Crystal & Symmetry & System & Theory & Result \\
\hline
O9Sc4V2 & P-3c1, no. 165 & - & HSE06 & atomic volume 11 Å^3/atom \\
ordered Hf0.25Ti0.75N & R-3m, no. 166 & - & r2SCAN & atomic volume 10 Å^3/atom \\
Ag2GeHgSe3Te & Cm, no. 8 & (110) surface & r2SCAN & surface energy 0.2 J/m^2 \\
BaThSb2 & I41/amd & - & r2SCAN & elastic shear modulus 28 GPa; modulus of elasticity in tension 70 GPa \\
GaTi3Zn2 & Cmmm, no. 65 & - & r2SCAN & magnetic moment 0.0 μB/atom \\
MoRu2 & C2/m, no. 12 & (20-1) surface & r2SCAN & surface energy 2.5 J/m^2 \\
BaGdCuTe3 & Cmcm & (010) surface & r2SCAN & surface energy 0.5 J/m^2 \\
C2FeLa & Amm2, no. 38 & - & r2SCAN & elastic shear modulus 82 GPa; modulus of elasticity in tension 203 GPa \\
As3Ge2Mg2P & C2, no. 5 & (310) surface & r2SCAN & surface energy 0.8 J/m^2 \\
TiV2 & I4/mmm & - & r2SCAN & magnetic moment 0.0 μB/atom \\
Ag3NiF6 & P21/c & (11-3) surface & r2SCAN & surface energy 0.5 J/m^2 \\
ilmenite-type MgO3Sn & - & (0001) surface & r2SCAN & ionization potential 6.2 eV \\
Br4K2Mg & Cmmm, no. 65 & - & r2SCAN+rVV10 & elastic shear modulus 9 GPa; modulus of elasticity in tension 23 GPa \\
MnRh4 & I4/m, no. 87 & - & r2SCAN & elastic shear modulus 124 GPa; modulus of elasticity in tension 315 GPa \\
ordered Mg0.25Zn0.75S & P-43m, no. 215 & - & r2SCAN & formation enthalpy -1.1 eV per atom \\
Rh5SiV2 & Pbam, no. 55 & (100) surface & r2SCAN & electron work function 4.3 eV \\